SevenNet-0 (machine-learned potential) predicts that NiVBaSb$_2$ [No. 119] has a C$_{11}$ of 74.01 GPa, a C$_{12}$ of 47.97 GPa, a C$_{13}$ of 51.21 GPa, a C$_{33}$ of 54.94 GPa and a C$_{44}$ of -6.35 GPa.